DFT results

ordered Ge0.125Si0.875 (No. 25), +1.5% shear strain between [100] and [010] by Tersoff (force field) (remark: without LO-TO splitting) => top optical phonon 532 cm-1
Ba2CsPBr2 (No. 187) by SevenNet-l3i5 (machine-learned potential) => shear modulus (Hill average) 10.14 GPa, Young's modulus (Hill average) 26.26 GPa, elastic constant C11 30.23 GPa, elastic constant C12 13.04 GPa, elastic constant C13 14.14 GPa, elastic constant C33 55.70 GPa
TiZrN2O (No. 8), at 10 GPa by GGA-PBEsol => computed smallest direct gap 1.448 eV
VSTe (No. 156) by r2SCAN+rVV10 => net moment 0.4 μB/atom
Pd7Li (No. 225) by DFT-LDA => density 11.30 g/cm³, mean distance to the nearest neighbour 2.693 Å, lattice constant a 7.617 Å, mean distance from the Pd site to its 12 nearest neighbours 2.693 Å
VGaS4 (No. 65), at 12 GPa by r2SCAN meta-GGA => density of states within about 0.2 eV of the Fermi level 0.313 states/eV per atom
Al2Co3Ni3 (No. 187) by SevenNet-l3i5 (machine-learned potential) => shear modulus (Hill average) 53.17 GPa, Young's modulus (Hill average) 145.5 GPa, elastic constant C11 251.7 GPa, elastic constant C12 176.3 GPa, elastic constant C13 120.3 GPa, elastic constant C33 313.9 GPa
TiZrSrBaO6 (No. 216), -2% biaxial strain in the (001) plane by r2SCAN meta-GGA => volume 13 Å³/atom
SnGa2Co6Mn3 (No. 164), -1.2% uniaxial strain along [0001] by CHGNet 0.3.0 (machine-learned potential) => volume 12 Å³/atom
Ga2Au2S3Se (No. 6) by PET-MAD-S 1.6 (machine-learned potential) => energy of formation -0.3 eV/atom
zinc blende AlP, -0.75% uniaxial strain along [001] by BLYP+D3(BJ) => energy relative to the unstrained cell 0.311 meV/atom, uniaxial stress, positive in tension -0.655 GPa
Li2Sb2O3Te3 (R3), -3% uniaxial strain along [0001], other dimensions held by GGA-PBEsol => density of states within about 0.2 eV of the Fermi level 0.093 states/eV per atom, energy relative to the unstrained cell 5.107 meV/atom, uniaxial stress, positive in tension -2.527 GPa
CoNi2Si6 (Immm), -1.5% biaxial strain in the (001) plane by GFN1-xTB (tight binding) => volume 14 Å³/atom
Pt3In (Pm-3m), on the lattice of Ag3In by MACE-MPA-0 (machine-learned potential) => lowest optical phonon at the zone centre (negative if imaginary) 46.09 cm⁻¹
BiLiCs2Br6 (No. 225) by SCAN => hole mass (harmonic mean over directions) 1.475 m_e
Ni2CoFe (No. 8), +3% biaxial strain in the (001) plane, other dimensions held by MEAM (force field) => energy relative to the unstrained cell 25.42 meV/atom, mean in-plane stress, positive in tension 11.13 GPa
ordered Zr0.5Ti0.5O2 (No. 51), +1.5% uniaxial strain along [010], other dimensions held by GGA-PBEsol => mean electron mass 0.71 m_e
MnCdSSe (No. 160) by r2SCAN meta-GGA (remark: doubtful: it includes the strain energy of another functional's geometry) => energy of formation -0.8 eV/atom
cubic perovskite TiBaO3, +1.2% biaxial strain in the (001) plane by GGA-PBE (remark: doubtful) => hole mass (harmonic mean over directions) 1.190 m_e
wurtzite MgTe (P63mc) by r2SCAN meta-GGA => computed band gap 3.2 eV; vs expt.: band gap 3.49 eV (β, wurtzite, direct)
ordered Ge1.5Si1.5N4 (No. 9) by GGA-PBEsol => volume 11 Å³/atom
ordered In0.75Ga0.25S (No. 121) by HSEsol (remark: doubtful: the step to a band edge, which was taken from another method's bands, may not hold here) => computed band gap 0.0 eV
CuInSSe (Pmm2) by rSCAN (remark: doubtful: it includes the strain energy of another functional's geometry) => energy of formation -0.6 eV/atom
TiZrBa2O6 (No. 99), +2% biaxial strain in the (001) plane by rigid-ion Morse (force field) (remark: doubtful) => volume 14 Å³/atom
ZnGeBr6, 2D sheet, on the lattice of CdGeBr6 by HSE06@PBE => electron affinity 5.4 eV
SnGe3Si2N8 (No. 6), +0.75% uniaxial strain along [100] by MACE-MPA-0 (machine-learned potential) => energy relative to the unstrained cell 0.280 meV/atom, uniaxial stress, positive in tension 1.026 GPa
ReMo3S7Se (No. 156) by PBE+D3(BJ) => net moment 0.0 μB/atom
ordered Hf0.5Zr0.5O2 (No. 59), -1.6% biaxial strain in the (001) plane by GGA-PBE => volume 11 Å³/atom
Zr2CSe MAX phase by SevenNet-0 (machine-learned potential) => energy of formation -1.2 eV/atom
GeBi2Te4, 2D sheet, -1% biaxial strain in its plane by MACE-MPA-0 (machine-learned potential) => energy relative to the unstrained cell 1.307 meV/atom, mean in-plane stress, positive in tension -0.901 N/m
ordered W0.5Mo0.5Se2, 2D sheet by rev-vdW-DF2 => ionization energy 5.3 eV
GaSrSiH (No. 156) by r2SCAN meta-GGA => lowest optical phonon at the zone centre (negative if imaginary) 126.5 cm⁻¹